Calculated properties

## CaIn₄Ti₂ in #139
rev-vdW-DF2 results
density of states within about 0.2 eV of the Fermi energy: 0.919 states/eV per atom

## Pd₃S₅Se in #146
r2SCAN+D3(BJ) results
mass per unit volume: 5.796 g/cm³
mean nearest-neighbor separation: 2.405 Å
a-axis length: 6.209 Å
lattice parameter c: 14.38 Å
mean Pd-site bond distance (CN = 6): 2.413 Å

## AgGaSe2O8 in C2/m
HSE06 results
conduction-band effective mass: 0.42 m_0

## Cl₆InPbSc in #149, +1.5% [0001] uniaxial strain, lateral dimensions fixed
HSE06 results
mean nearest-neighbor separation: 2.636 Å
minimum first-shell distance around Sc: 2.507 Å
longest Sc bond length in the first coordination shell: 2.507 Å

## ordered BeSn₀.₅Si₀.₅P₂ in #82
r²SCAN results
calculated band gap: 1.19 eV

## Al₂Ir₂MnNiZr₂ in #115
r²SCAN results
volume: 15.0 Å³ per atom

## PtSe₃TeV in #8
rev-vdW-DF2 results
formation energy from the elements: -0.46 eV per atom

## AuIn₂Pt₁₁Sc₂ in #139
r2SCAN-L results
density of states within about 0.4 eV of the Fermi energy: 0.540 states/eV per atom

## Cu2CdSiTe4 in Aem2
PET-OMat-S+D3(BJ) (machine-learned potential) results
bulk modulus B: 54 GPa

## CeP₄Rh₄Y₃ in #5, (001) biaxial strain, ε = -1%
r²SCAN results
remark: doubtful: the average over energy may be far from the value at the Fermi level itself, and can even change the other way
density of states within about 0.4 eV of the Fermi energy: 0.837 states/eV per atom

## Ag₂Al₆MoNi in #38, uniaxial strain ε = -3% along [100]
r²SCAN results
a-axis length: 4.346 Å
b: 4.427 Å
lattice parameter c: 15.34 Å
mass per unit volume: 5.989 g/cm³
mean nearest-neighbor separation: 2.575 Å
minimum first-shell distance around Al: 2.459 Å

## I₆NbRb₂ in #225
GGA-PBEsol results
volume: 39.4 Å³ per atom

## La₂Pt₄Si₃Ta in #115
r²SCAN results
bulk modulus B: 157 GPa

## CaF₆LuNa in #143
PET-MAD-S 1.6 (machine-learned potential) results
formation energy from the elements: -4.08 eV per atom

## Hf₅Ir in #12, in the unit cell of Ta₅Ir
rev-vdW-DF2 results
density of states within about 0.2 eV of the Fermi energy: 1.149 states/eV per atom

## Co₄Ta₅W in #123
RPA@r2SCAN results
formation energy from the elements: -0.03 eV per atom